crystal	symmetry	case	theory	closest molybdenum–sulfur distance, charge state +2 [Å]	Mo off-site displacement, q = +2 [Å]	closest molybdenum–sulfur distance, charge state -2 [Å]	Mo off-site displacement, q = -2 [Å]
zincblende ZnS	No. 216	Mo_Zn defect	r2SCAN	2.33	0.05	2.44	0.41